Simulation summary

r2SCAN+rVV10 run on La6 P4 Si1 (#63) finished: ρλ product along the least favorable axis = 980 ×10⁻¹⁶ Ω m²